## CaMgIn4 [Immm, No. 71]
r2SCAN results
L*: 87
CIE 1976 a* coordinate: 0.00
CIELAB yellow-blue coordinate b*: -3
C* value in CIELAB color space: 3